DFT results

compound & case & theory & result \\
\hline
transition state of the gas-phase abstraction Ru(cymene)(tmm) + H → Ru(cyclo[C(CH(CH2)(CH3))CHCHC(CH3)CHCH])(tmm) + H2 & doublet path; cymene: p-cymene, tmm: trimethylenemethane & ωB97X-D3(BJ) & bond-breaking C···H distance 1.40 Å; Mayer bond order of the breaking C–H bond 0.43; forming H-H bond distance 0.92 Å; forming-bond H-H bond order (Mayer) 0.56 \\
gas-phase abstraction Nb((CH3)3CN)(N(CH3)2)3 + H → Nb(CH3C(CH2)(CH3)N)(N(CH3)2)3 + H2 & - & ωB97X-D3(BJ) & R_C–H (reacting bond in reactant 1) 1.10 Å; MBO of the reacting C–H bond in reactant 1 0.96; Hirshfeld charge q_Nb in reactant 1 0.78 e; Hirshfeld charge of the reaction-site C atom in the first reactant -0.12 e \\
the gas-phase abstraction Rh(acac)3 + OH → Rh(CH3C(O)CHC(CH2)O)(acac)2 + H2O & acac: acetylacetonate & ωB97X-D3(BJ) & R_C–H (reacting bond in reactant 1) 1.10 Å; MBO of the reacting C–H bond in reactant 1 0.96; Hirshfeld charge q_Rh in reactant 1 0.56 e; Hirshfeld charge of the reaction-site C atom in the first reactant -0.11 e \\
the gas-phase abstraction Ru(EtCp)2 + H → Ru(cyclo[C(CHCH3)CHCHCHCH])(EtCp) + H2 & - & ωB97X-D3(BJ) & R_C–H (reacting bond in reactant 1) 1.10 Å; MBO of the reacting C–H bond in reactant 1 0.94; Hirshfeld charge q_Ru in reactant 1 0.30 e; Hirshfeld charge of the reaction-site C atom in the first reactant -0.07 e \\
reactant complex of the gas-phase abstraction Ru(CH2CHCHCH2)(PhEt) + Cl → Ru(cyclo[C(CH2CH2)CHCHCHCHCH])(CH2CHCHCH2) + HCl & doublet; PhEt: ethylbenzene & ωB97X-D3(BJ) & length of the C–H bond that is cleaved in the reaction 1.10 Å; Mayer bond order of the reaction's scissile C–H bond 0.97; Cl–H separation for the bond created by the reaction 3.34 Å; MBO(Cl–H) for the bond formed during the reaction 0.00 \\
transition state of the gas-phase abstraction reaction between SiH$_{3}$CH$_{3}$ and OH to give SiH$_{3}$CH$_{2}$ and H$_{2}$O & on the doublet potential energy surface & ωB97X-D3(BJ) & bond-breaking C···H distance 1.21 Å; Mayer bond order of the breaking C–H bond 0.67; bond-forming O···H distance 1.33 Å; MBO of the forming O–H bond 0.39 \\
transition state of the gas-phase abstraction Ir(MeCp)(cod) + H → Ir(cyclo[C(CH2)CHCHCHCH])(cod) + H2 & doublet path; cod: 1,5-cyclooctadiene & ωB97X-D3(BJ) & bond-breaking C···H distance 1.31 Å; Mayer bond order of the breaking C–H bond 0.54; forming H-H bond distance 0.98 Å; forming-bond H-H bond order (Mayer) 0.45 \\
transition state of the gas-phase abstraction Ru(cymene)(chd) + H → Ru(cyclo[C(CH(CH3)2)CHCHC(CH2)CHCH])(chd) + H2 & doublet path; chd: 1,3-cyclohexadiene, cymene: p-cymene & ωB97X-D3(BJ) & bond-breaking C···H distance 1.31 Å; Mayer bond order of the breaking C–H bond 0.53; forming H-H bond distance 0.98 Å; forming-bond H-H bond order (Mayer) 0.46 \\
gaseous CH3Cl & - & PBE0-D3(BJ) & r(C-H) between the central atom and the ligand 1.086 Å; r(C-Cl) between the central atom and the ligand 1.774 Å; IAO partial charge of the central C atom -0.52 e; Bader charge of the central C atom 0.14 e \\
transition state of the gas-phase abstraction Cu(dmap)2 + H → Cu(CH3N(CH3)CHCH(CH3)O)(dmap) + H2 & singlet path; dmap: 1-dimethylamino-2-propoxide & ωB97X-D3(BJ) & bond-breaking C···H distance 1.72 Å; Mayer bond order of the breaking C–H bond 0.24; forming H-H bond distance 0.86 Å; forming-bond H-H bond order (Mayer) 0.50 \\
transition state of the gas-phase abstraction Ru(cymene)(chd) + H → Ru(cyclo[C(C(CH3)2)CHCHC(CH3)CHCH])(chd) + H2 & doublet path; chd: 1,3-cyclohexadiene, cymene: p-cymene & ωB97X-D3(BJ) & bond-breaking C···H distance 1.29 Å; Mayer bond order of the breaking C–H bond 0.53; forming H-H bond distance 1.00 Å; forming-bond H-H bond order (Mayer) 0.44 \\
product complex of the gas-phase abstraction Ni(dmap)2 + OH → Ni(CH3N(CH3)CH2C(CH3)O)(dmap) + H2O & doublet; dmap: 1-dimethylamino-2-propoxide & ωB97X-D3(BJ) & length of the C–H bond that is cleaved in the reaction 3.91 Å; Mayer bond order of the reaction's scissile C–H bond 0.00; O–H separation for the bond created by the reaction 1.02 Å; MBO(O–H) for the bond formed during the reaction 0.88 \\
reactant complex of the gas-phase abstraction Ru(acac)2(CO)2 + H → Ru(CH3C(O)CHC(CH2)O)(acac)(CO)2 + H2 & doublet; acac: acetylacetonate & ωB97X-D3(BJ) & length of the C–H bond that is cleaved in the reaction 1.10 Å; Mayer bond order of the reaction's scissile C–H bond 0.96; H–H distance (bond formed in the reaction) 3.52 Å; Mayer bond index for the H-H bond formed by the reaction 0.00 \\
gaseous SiH3CH3 & - & PBE0-D3(BJ) & d_C-H 1.09 Å; d_Si-C 1.87 Å; d_Si-H 1.49 Å \\
gaseous cyclo[C(CCH2)CHCHCHCH] & - & PBE0-D3(BJ) & d_C-H 1.08 Å; smallest C-C internuclear separation 1.290 Å; maximum C-C bond length 1.46 Å \\
gaseous CH3CCC(CH3)O & - & PBE0-D3(BJ) & d_C-H 1.09 Å; smallest C-C internuclear separation 1.200 Å; maximum C-C bond length 1.50 Å; d_C-O 1.21 Å \\